Calculated properties

formula  system  theory  remark  ΔE_rxn (electronic) [eV]  Gibbs reaction energy at 200 °C, all gases at 1 bar each [eV]  Gibbs reaction energy at 300 °C, all gases at 1 bar each [eV]  Gibbs reaction energy at 400 °C, all gases at 1 bar each [eV]
reaction Ru(CH2CHCHCH2)(PhEt)(g) + 11/2 O2(g) → Ru(s) + PhEt(g) + 4 CO2(g) + 3 H2O(g)  PhEt: ethylbenzene  r2SCAN+rVV10//rev-vdW-DF2  this method missed its lab check, putting depositions too far uphill  -24.06  -24.92  -25.13  -25.34
the reaction Mo((CH3)3CN)2(N(CH3)2)2(g) + 3 CH3CH(CH3)OH(g) → Mo(s) + 3 CH3C(CH3)O(g) + 4 CH3NCH2(g) + 4 CH4(g)  -  rev-vdW-DF2  this method missed its lab check, putting depositions too far uphill  4.11  -1.96  -3.06  -4.16
reaction Ir(acac)(CO)2(g) + 1/2 BH3(g) → Ir(s) + 1/2 BH2OC(CH3)(CHC(CH3)(O))(g) + 2 CHCOH(g) + 1/2 CO2(g)  acac: acetylacetonate  RPBE//rev-vdW-DF2  this method missed its lab check, putting depositions too far uphill  4.23  2.93  2.68  2.43
reaction Rh(acac)(CO)2(g) + 3/2 N2H4(g) → Rh(s) + 3 HCN(g) + 4 CO(g) + 5 H2(g)  acac: acetylacetonate  optB88-vdW//rev-vdW-DF2  this method missed its lab check, putting depositions too far uphill  7.64  -0.24  -1.56  -2.90